Computed values

r²SCAN ΔSCF on r²SCAN+rVV10 geometries predicts that a surface W atom (bonded to 2 O, H and 10 W; 1.2 Å below the adsorbate-free surface's top heavy atom) beside the adsorbed product of the step H2O → OH* + H* (H2O dissociates at a bond to H) on W(110)-(2×1) with 0.5 ML of O in threefold hollow sites (surface concentration Γ = 0.88 nm⁻²) (remark: its lab check passed, but had no case like this; the product may have lower forms) has a BE(W 4f7/2) relative to the Fermi edge with single-line experimental calibration of 31.77 eV, a W 4f7/2 relative binding energy (substrate line set to zero) of 0.38 eV, an initial-state contribution to the W 4f7/2 core-level shift relative to the substrate peak of 0.50 eV and a ΔBE_final(W 4f7/2) vs. substrate peak of -0.12 eV.